Simulation summary

amorphous multicomponent oxide with In, Ga and Zn cations in a mole ratio of 1:4:1, O atom (bonded to 3 Ga; 2.91 Å from the defect) at an O vacancy holding one H (charge +1; as H on metal; the missing O was bonded to 2 Ga and 1 Zn; nearest metals Zn at 1.6 Å, Ga at 1.7 Å, Ga at 3.1 Å, Ga at 3.1 Å and Ga at 3.3 Å) | r2SCAN (remark: not checked against measurements; a learned potential made the glass; without the cell's charged background, about 0.2 eV higher per unit of positive charge; with the core hole its sign may differ) | ΔE_B(O 1s, initial state) with respect to the pristine-film O average: -0.31 eV | O 1s binding energy shift in the initial-state approximation, relative to the same atom without the defect: -0.43 eV
amorphous In-Ga oxide (In:Ga = 1:1), O atom (bonded to 2 In and 1 Ga; 3.67 Å from the defect) at interstitial H (charge -1; as a hydroxyl; nearest metals Ga at 2.6 Å, In at 2.7 Å, In at 2.9 Å, In at 2.9 Å and Ga at 2.9 Å) | r2SCAN (remark: not checked against measurements; a learned potential made the glass; metals trap two of the electrons, and in HSE06 such forms are almost never as stable as charge +1; without the cell's charged background, about 0.2 eV higher per unit of positive charge; with the core hole its sign may differ) | ΔE_B(O 1s, initial state) with respect to the pristine-film O average: -0.44 eV | O 1s binding energy shift in the initial-state approximation, relative to the same atom without the defect: 0.09 eV
amorphous Ga-Zn oxide (Ga:Zn = 5:1), O atom (bonded to 3 Ga; 3.38 Å from the defect) at an O vacancy (charge +2; the missing O was bonded to 2 Ga and 1 Zn; nearest metals Zn at 2.1 Å, Ga at 2.4 Å, Ga at 2.6 Å, Ga at 2.9 Å and Ga at 3.2 Å) | r2SCAN (remark: not checked against measurements; a learned potential made the glass; without the cell's charged background, about 0.2 eV higher per unit of positive charge; with the core hole its sign may differ) | ΔE_B(O 1s, initial state) with respect to the pristine-film O average: 0.49 eV | O 1s binding energy shift in the initial-state approximation, relative to the same atom without the defect: 0.19 eV
amorphous InGaZnO₄ quenched at 270 K/ps, O atom (bonded to 1 In, 1 Ga and 2 Zn; 3.76 Å from the defect) at interstitial H (charge +1; as a hydroxyl; nearest metals Ga at 2.4 Å, Zn at 2.5 Å, Ga at 3.2 Å, Ga at 3.3 Å and In at 3.4 Å) | r2SCAN (remark: not checked against measurements; a learned potential made the glass; without the cell's charged background, about 0.2 eV higher per unit of positive charge; with the core hole its sign may differ) | ΔE_B(O 1s, initial state) with respect to the pristine-film O average: -0.54 eV | O 1s binding energy shift in the initial-state approximation, relative to the same atom without the defect: -0.02 eV
amorphous ternary oxide containing gallium and zinc in a mole ratio of 2 to 1, O atom (bonded to 1 Ga and 2 Zn; 3.01 Å from the defect) at an O vacancy with one H 2.0 Å away (charge -1; as H on metal; the missing O was bonded to 2 Ga and 2 Zn; the metals nearest to the vacant site are Ga at 1.5 Å, Zn at 1.6 Å, Ga at 2.0 Å, Zn at 2.7 Å and Zn at 2.8 Å) | r2SCAN (remark: not checked against measurements; a learned potential made the glass; metals trap two of the electrons; without the cell's charged background, about 0.2 eV higher per unit of positive charge; with the core hole its sign may differ) | ΔE_B(O 1s, initial state) with respect to the pristine-film O average: -0.14 eV | O 1s binding energy shift in the initial-state approximation, relative to the same atom without the defect: 0.19 eV
amorphous ternary oxide containing indium and zinc in a mole ratio of 2 to 1, O atom (bonded to 1 In and 3 Zn; to 2 In and 2 Zn without the defect; 3.47 Å from the defect) at an O vacancy (charge 0; the missing O was bonded to 3 In; nearest metals In at 1.7 Å, In at 2.3 Å, In at 2.5 Å, In at 3.0 Å and In at 3.2 Å) | r2SCAN (remark: not checked against measurements; a learned potential made the glass; the structure isn't a minimum in HSE06; with the core hole its sign may differ) | ΔE_B(O 1s, initial state) with respect to the pristine-film O average: -0.39 eV | O 1s binding energy shift in the initial-state approximation, relative to the same atom without the defect: -0.25 eV
amorphous ternary oxide containing indium and zinc in a mole ratio of 1 to 2, O atom (bonded to 1 In and 2 Zn; 2.73 Å from the defect) at an O vacancy holding two H (charge 0; as two H on metals; the missing O was bonded to 2 In and 2 Zn; nearest metals Zn at 1.9 Å, In at 2.4 Å, Zn at 2.6 Å, In at 2.8 Å and Zn at 3.0 Å) | r2SCAN (remark: not checked against measurements; a learned potential made the glass; with the core hole its sign may differ) | ΔE_B(O 1s, initial state) with respect to the pristine-film O average: -0.25 eV | O 1s binding energy shift in the initial-state approximation, relative to the same atom without the defect: -0.24 eV
amorphous multicomponent oxide with In, Ga and Zn cations in a mole ratio of 1:3:6, O atom (bonded to 1 In, 1 Ga and 2 Zn; 3.19 Å from the defect) at an O vacancy (charge +2; the missing O was bonded to 3 In and 1 Zn; nearest metals Zn at 2.4 Å, In at 2.4 Å, In at 2.5 Å, In at 2.7 Å and In at 2.9 Å) | r2SCAN (remark: not checked against measurements; a learned potential made the glass; includes a lasting rearrangement of the glass; without the cell's charged background, about 0.2 eV higher per unit of positive charge; with the core hole its sign may differ) | ΔE_B(O 1s, initial state) with respect to the pristine-film O average: 0.00 eV | O 1s binding energy shift in the initial-state approximation, relative to the same atom without the defect: -0.04 eV
amorphous ternary oxide containing indium and zinc in a mole ratio of 5 to 1, O atom (bonded to 3 In; 1.88 Å from the defect) at interstitial H (charge +1; as a hydroxyl; nearest metals In at 2.6 Å, In at 2.8 Å, In at 2.9 Å, In at 2.9 Å and In at 3.1 Å) | r2SCAN (remark: not checked against measurements; a learned potential made the glass; without the cell's charged background, about 0.2 eV higher per unit of positive charge; with the core hole its sign may differ) | ΔE_B(O 1s, initial state) with respect to the pristine-film O average: 0.27 eV | O 1s binding energy shift in the initial-state approximation, relative to the same atom without the defect: 0.40 eV
amorphous Ga-Zn oxide (Ga:Zn = 1:1), O atom (bonded to 2 Ga and 1 Zn; 2.84 Å from the defect) at an O vacancy (charge 0; the missing O was bonded to 2 Ga and 1 Zn; nearest metals Ga at 1.5 Å, Ga at 1.7 Å, Zn at 2.5 Å, Ga at 3.5 Å and Ga at 3.8 Å) | r2SCAN (remark: not checked against measurements; a learned potential made the glass; with the core hole its sign may differ) | ΔE_B(O 1s, initial state) with respect to the pristine-film O average: 0.17 eV | O 1s binding energy shift in the initial-state approximation, relative to the same atom without the defect: -0.02 eV
amorphous multicomponent oxide with In, Ga and Zn cations in a mole ratio of 1:2:1, O atom (bonded to 2 In and 2 Zn; 2.79 Å from the defect) at an O vacancy holding one H (charge +1; as H on metal; the missing O was bonded to 1 In and 2 Ga; nearest metals Ga at 1.8 Å, In at 2.3 Å, Zn at 2.8 Å, Zn at 2.8 Å and Zn at 3.1 Å) | r2SCAN (remark: not checked against measurements; a learned potential made the glass; without the cell's charged background, about 0.2 eV higher per unit of positive charge; with the core hole its sign may differ) | ΔE_B(O 1s, initial state) with respect to the pristine-film O average: -0.02 eV | O 1s binding energy shift in the initial-state approximation, relative to the same atom without the defect: 0.07 eV
amorphous In-Ga-Zn oxide (In:Ga:Zn = 5:1:6), O atom (bonded to 2 In and 1 Zn; 2.76 Å from the defect) at an O vacancy with one H 2.5 Å away (charge -1; as H on metal; the missing O was bonded to 3 In; the metals nearest to the vacant site are In at 1.9 Å, In at 2.2 Å, In at 2.4 Å, In at 2.5 Å and Ga at 3.6 Å) | r2SCAN (remark: not checked against measurements; a learned potential made the glass; it may ionize in a larger cell; metals trap two of the electrons, and in HSE06 such forms are almost never as stable as charge +1; includes a lasting rearrangement of the glass; without the cell's charged background, about 0.2 eV higher per unit of positive charge; with the core hole its sign may differ) | ΔE_B(O 1s, initial state) with respect to the pristine-film O average: -0.08 eV | O 1s binding energy shift in the initial-state approximation, relative to the same atom without the defect: 0.04 eV
amorphous multicomponent oxide with In, Ga and Zn cations in a mole ratio of 1:3:2, O atom (bonded to 1 In and 2 Ga; 3.20 Å from the defect) at an O vacancy (charge 0; the missing O was bonded to 2 In and 2 Zn; nearest metals Zn at 1.4 Å, In at 1.8 Å, Zn at 2.3 Å, In at 3.1 Å and Zn at 3.2 Å) | r2SCAN (remark: not checked against measurements; a learned potential made the glass; with the core hole its sign may differ) | ΔE_B(O 1s, initial state) with respect to the pristine-film O average: -0.02 eV | O 1s binding energy shift in the initial-state approximation, relative to the same atom without the defect: -0.11 eV
amorphous multicomponent oxide with In, Ga and Zn cations in a mole ratio of 3:1:2, O atom (bonded to 2 In, 1 Ga and 1 Zn; 2.68 Å from the defect) at an O vacancy (charge 0; the missing O was bonded to 3 In and 1 Ga; nearest metals In at 1.5 Å, Ga at 1.8 Å, In at 2.3 Å, In at 2.4 Å and Zn at 3.0 Å) | r2SCAN (remark: not checked against measurements; a learned potential made the glass; it may ionize in a larger cell; with the core hole its sign may differ) | ΔE_B(O 1s, initial state) with respect to the pristine-film O average: -0.08 eV | O 1s binding energy shift in the initial-state approximation, relative to the same atom without the defect: 0.37 eV
amorphous multicomponent oxide with In, Ga and Zn cations in a mole ratio of 1:1:2, O atom (bonded to 1 In, 1 Ga and 1 Zn; to 1 In, 1 Ga and 2 Zn without the defect; 3.17 Å from the defect) at an O vacancy holding two H (charge +2; as one H on metal and a hydroxyl; the missing O was bonded to 2 In and 2 Zn; nearest metals Zn at 1.9 Å, In at 2.2 Å, In at 2.5 Å, Zn at 2.6 Å and Ga at 3.3 Å) | r2SCAN (remark: not checked against measurements; a learned potential made the glass; without the cell's charged background, about 0.2 eV higher per unit of positive charge; with the core hole its sign may differ) | ΔE_B(O 1s, initial state) with respect to the pristine-film O average: 0.30 eV | O 1s binding energy shift in the initial-state approximation, relative to the same atom without the defect: -0.17 eV
amorphous ternary oxide containing gallium and zinc in a mole ratio of 1 to 2, O atom (bonded to 4 Zn; 2.70 Å from the defect) at an O vacancy holding one H (charge -1; as H on metal; the missing O was bonded to 1 Ga and 3 Zn; nearest metals Ga at 1.8 Å, Zn at 2.1 Å, Zn at 2.2 Å, Zn at 2.8 Å and Zn at 3.2 Å) | r2SCAN (remark: not checked against measurements; a learned potential made the glass; metals trap two of the electrons, and in HSE06 such forms are almost never as stable as charge +1; without the cell's charged background, about 0.2 eV higher per unit of positive charge; with the core hole its sign may differ) | ΔE_B(O 1s, initial state) with respect to the pristine-film O average: -0.02 eV | O 1s binding energy shift in the initial-state approximation, relative to the same atom without the defect: 0.13 eV
amorphous In-Ga-Zn oxide (In:Ga:Zn = 2:1:3), O atom (bonded to 1 In and 3 Zn; 3.19 Å from the defect) at interstitial H (charge +1; as a hydroxyl; nearest metals Zn at 2.2 Å, Zn at 2.4 Å, Zn at 2.4 Å, Zn at 2.5 Å and Zn at 3.2 Å) | r2SCAN (remark: not checked against measurements; a learned potential made the glass; includes a lasting rearrangement of the glass; without the cell's charged background, about 0.2 eV higher per unit of positive charge; with the core hole its sign may differ) | ΔE_B(O 1s, initial state) with respect to the pristine-film O average: 0.23 eV | O 1s binding energy shift in the initial-state approximation, relative to the same atom without the defect: 0.11 eV
amorphous multicomponent oxide with In, Ga and Zn cations in a mole ratio of 3:1:1, O atom (bonded to 3 In and 1 Zn; 3.64 Å from the defect) at an O vacancy with one H 2.1 Å away (charge -1; as H on metal; the missing O was bonded to 1 In and 3 Zn; the metals nearest to the vacant site are Zn at 1.6 Å, Zn at 1.9 Å, In at 2.0 Å, Zn at 2.7 Å and Zn at 3.3 Å) | r2SCAN (remark: not checked against measurements; a learned potential made the glass; it may ionize in a larger cell; metals trap two of the electrons, and in HSE06 such forms are almost never as stable as charge +1; without the cell's charged background, about 0.2 eV higher per unit of positive charge; with the core hole its sign may differ) | ΔE_B(O 1s, initial state) with respect to the pristine-film O average: 0.19 eV | O 1s binding energy shift in the initial-state approximation, relative to the same atom without the defect: 0.22 eV
amorphous ternary oxide containing indium and zinc in a mole ratio of 1 to 3, O atom (bonded to 2 In and 2 Zn; 2.81 Å from the defect) at an O vacancy holding two H (charge 0; as two H on metals; the missing O was bonded to 3 In and 1 Zn; nearest metals In at 1.7 Å, Zn at 2.3 Å, In at 2.4 Å, In at 2.7 Å and In at 3.6 Å) | r2SCAN (remark: not checked against measurements; a learned potential made the glass; with the core hole its sign may differ) | ΔE_B(O 1s, initial state) with respect to the pristine-film O average: 0.02 eV | O 1s binding energy shift in the initial-state approximation, relative to the same atom without the defect: -0.03 eV
amorphous multicomponent oxide with In, Ga and Zn cations in a mole ratio of 2:3:1, O atom (bonded to 3 In and 1 Ga; 2.35 Å from the defect) at interstitial H (charge -1; as a hydroxyl; nearest metals In at 2.6 Å, In at 2.7 Å, In at 2.7 Å, In at 2.8 Å and In at 2.9 Å) | r2SCAN (remark: not checked against measurements; a learned potential made the glass; it may ionize in a larger cell; metals trap two of the electrons, and in HSE06 such forms are almost never as stable as charge +1; includes a lasting rearrangement of the glass; without the cell's charged background, about 0.2 eV higher per unit of positive charge; with the core hole its sign may differ) | ΔE_B(O 1s, initial state) with respect to the pristine-film O average: -0.44 eV | O 1s binding energy shift in the initial-state approximation, relative to the same atom without the defect: -0.33 eV
amorphous multicomponent oxide with In, Ga and Zn cations in a mole ratio of 4:1:1, O atom (bonded to 3 In and 1 Ga; 3.53 Å from the defect) at interstitial H (charge -1; as a hydroxyl; nearest metals Zn at 2.4 Å, In at 2.7 Å, In at 3.1 Å, Ga at 3.1 Å and Ga at 3.2 Å) | r2SCAN (remark: not checked against measurements; a learned potential made the glass; it may ionize in a larger cell; metals trap two of the electrons, and in HSE06 such forms are almost never as stable as charge +1; includes a lasting rearrangement of the glass; without the cell's charged background, about 0.2 eV higher per unit of positive charge; with the core hole its sign may differ) | ΔE_B(O 1s, initial state) with respect to the pristine-film O average: -0.33 eV | O 1s binding energy shift in the initial-state approximation, relative to the same atom without the defect: 0.01 eV
amorphous In-Ga-Zn oxide (In:Ga:Zn = 2:1:2), O atom (bonded to 4 Zn; 3.77 Å from the defect) at interstitial H (charge -1; as H on metal; nearest metals Zn at 1.6 Å, In at 1.9 Å, Ga at 3.4 Å, Zn at 3.5 Å and Zn at 3.5 Å) | r2SCAN (remark: not checked against measurements; a learned potential made the glass; usually not the lowest form at this charge; without the cell's charged background, about 0.2 eV higher per unit of positive charge; with the core hole its sign may differ) | ΔE_B(O 1s, initial state) with respect to the pristine-film O average: 0.30 eV | O 1s binding energy shift in the initial-state approximation, relative to the same atom without the defect: 0.02 eV
amorphous multicomponent oxide with In, Ga and Zn cations in a mole ratio of 10:1:1, O atom (bonded to 3 In and 1 Zn; 3.02 Å from the defect) at interstitial H (charge -1; as a hydroxyl; nearest metals In at 2.7 Å, In at 2.8 Å, Zn at 2.9 Å, In at 3.2 Å and In at 3.3 Å) | r2SCAN (remark: not checked against measurements; a learned potential made the glass; it may ionize in a larger cell; metals trap two of the electrons, and in HSE06 such forms are almost never as stable as charge +1; without the cell's charged background, about 0.2 eV higher per unit of positive charge; with the core hole its sign may differ) | ΔE_B(O 1s, initial state) with respect to the pristine-film O average: 0.09 eV | O 1s binding energy shift in the initial-state approximation, relative to the same atom without the defect: -0.20 eV
amorphous In₂O₃, O atom (bonded to 4 In; 3.65 Å from the defect) at an O vacancy (charge 0; the missing O was bonded to 4 In; nearest metals In at 1.7 Å, In at 2.2 Å, In at 2.3 Å, In at 2.6 Å and In at 3.8 Å) | r2SCAN (remark: not checked against measurements; a learned potential made the glass; it may ionize in a larger cell; includes a lasting rearrangement of the glass; with the core hole its sign may differ) | ΔE_B(O 1s, initial state) with respect to the pristine-film O average: 0.04 eV | O 1s binding energy shift in the initial-state approximation, relative to the same atom without the defect: -0.03 eV
amorphous multicomponent oxide with In, Ga and Zn cations in a mole ratio of 3:2:1, O atom (neighbours Ga at 1.84 Å (which has 4 O), In at 2.11 Å (6 O), In at 2.14 Å (5 O); 2.73 Å from the defect) at an O vacancy (charge 0; the missing O was bonded to 1 In and 2 Ga; nearest metals In at 1.7 Å, Ga at 1.8 Å, Ga at 2.6 Å, Ga at 3.1 Å and In at 3.8 Å) | r2SCAN (remark: not checked against measurements; a learned potential made the glass; with the core hole its sign may differ) | ΔE_B(O 1s, initial state) with respect to the pristine-film O average: 0.11 eV | O 1s binding energy shift in the initial-state approximation, relative to the same atom without the defect: 0.55 eV
amorphous ternary oxide containing indium and gallium in a mole ratio of 1 to 5, O atom (neighbours Ga at 1.78 Å (which has 4 O), Ga at 1.79 Å (4 O); 3.26 Å from the defect) at an O vacancy (charge 0; the missing O was bonded to 1 In and 2 Ga; nearest metals Ga at 1.4 Å, In at 2.0 Å, Ga at 2.7 Å, Ga at 2.9 Å and Ga at 3.3 Å) | r2SCAN (remark: not checked against measurements; a learned potential made the glass; with the core hole its sign may differ) | ΔE_B(O 1s, initial state) with respect to the pristine-film O average: -1.00 eV | O 1s binding energy shift in the initial-state approximation, relative to the same atom without the defect: -0.97 eV
amorphous Ga₂O₃, O atom (bonded to 3 Ga; 3.60 Å from the defect) at interstitial H (charge +1; as a hydroxyl; nearest metals Ga at 2.4 Å, Ga at 2.5 Å, Ga at 2.8 Å, Ga at 3.0 Å and Ga at 3.1 Å) | r2SCAN (remark: not checked against measurements; a learned potential made the glass; includes a lasting rearrangement of the glass; without the cell's charged background, about 0.2 eV higher per unit of positive charge; with the core hole its sign may differ) | ΔE_B(O 1s, initial state) with respect to the pristine-film O average: -0.11 eV | O 1s binding energy shift in the initial-state approximation, relative to the same atom without the defect: 0.17 eV
amorphous ternary oxide containing indium and gallium in a mole ratio of 2 to 1, O atom (bonded to 3 In and 1 Ga; 3.94 Å from the defect) at an O vacancy holding one H (charge -1; as H on metal; the missing O was bonded to 2 In and 1 Ga; nearest metals Ga at 1.6 Å, In at 1.9 Å, In at 2.4 Å, In at 3.1 Å and Ga at 3.1 Å) | r2SCAN (remark: not checked against measurements; a learned potential made the glass; metals trap two of the electrons, and in HSE06 such forms are almost never as stable as charge +1; without the cell's charged background, about 0.2 eV higher per unit of positive charge; with the core hole its sign may differ) | ΔE_B(O 1s, initial state) with respect to the pristine-film O average: -0.02 eV | O 1s binding energy shift in the initial-state approximation, relative to the same atom without the defect: 0.01 eV
amorphous In-Ga-Zn oxide (In:Ga:Zn = 5:1:3), O atom (bonded to 1 In and 3 Zn; 2.06 Å from the defect) at interstitial H (charge +1; as a hydroxyl; nearest metals Zn at 2.4 Å, Zn at 2.5 Å, Zn at 2.5 Å, In at 2.6 Å and In at 2.7 Å) | r2SCAN (remark: not checked against measurements; a learned potential made the glass; the structure isn't a minimum in HSE06; includes a lasting rearrangement of the glass; without the cell's charged background, about 0.2 eV higher per unit of positive charge; with the core hole its sign may differ) | ΔE_B(O 1s, initial state) with respect to the pristine-film O average: -0.15 eV | O 1s binding energy shift in the initial-state approximation, relative to the same atom without the defect: -0.12 eV
amorphous In-Zn oxide (In:Zn = 1:5), O atom (bonded to 1 In and 3 Zn; 3.89 Å from the defect) at interstitial H (charge +1; as a hydroxyl; nearest metals Zn at 2.2 Å, Zn at 2.3 Å, Zn at 2.4 Å, Zn at 2.5 Å and Zn at 2.6 Å) | r2SCAN (remark: not checked against measurements; a learned potential made the glass; without the cell's charged background, about 0.2 eV higher per unit of positive charge; with the core hole its sign may differ) | ΔE_B(O 1s, initial state) with respect to the pristine-film O average: 0.27 eV | O 1s binding energy shift in the initial-state approximation, relative to the same atom without the defect: 0.13 eV
amorphous ternary oxide containing indium and zinc in a mole ratio of 1 to 1, O atom (bonded to 2 In and 2 Zn; 3.51 Å from the defect) at an O vacancy (charge 0; the missing O was bonded to 4 In; nearest metals In at 1.4 Å, In at 2.0 Å, In at 2.4 Å, In at 2.5 Å and Zn at 3.3 Å) | r2SCAN (remark: not checked against measurements; a learned potential made the glass; with the core hole its sign may differ) | ΔE_B(O 1s, initial state) with respect to the pristine-film O average: 0.29 eV | O 1s binding energy shift in the initial-state approximation, relative to the same atom without the defect: 0.01 eV
amorphous ternary oxide containing gallium and zinc in a mole ratio of 1 to 5, O atom (bonded to 4 Zn; 3.20 Å from the defect) at an O vacancy holding one H (charge +1; as H on metal; the missing O was bonded to 4 Zn; nearest metals Zn at 1.6 Å, Zn at 2.0 Å, Zn at 2.1 Å, Zn at 2.9 Å and Zn at 3.5 Å) | r2SCAN (remark: not checked against measurements; a learned potential made the glass; without the cell's charged background, about 0.2 eV higher per unit of positive charge; with the core hole its sign may differ) | ΔE_B(O 1s, initial state) with respect to the pristine-film O average: 0.04 eV | O 1s binding energy shift in the initial-state approximation, relative to the same atom without the defect: 0.08 eV